## amorphous InGaZnO4 of low density (5.24 g/cm³), O atom (bonded to 2 In and 1 Zn; 3.53 Å from the defect) at an O vacancy holding one H (charge -1; as H on metal; the missing O was bonded to 1 In, 1 Ga and 1 Zn; nearest metals Zn at 1.6 Å, Ga at 2.1 Å, In at 2.7 Å, In at 3.6 Å and In at 3.7 Å)
HSE06 on r2SCAN geometries results
remark: such values missed their lab check; a learned potential made the glass; metals trap two of the electrons, and in HSE06 such forms are almost never as stable as charge +1; includes a lasting rearrangement of the glass
C_Q(¹⁷O): 4.93 MHz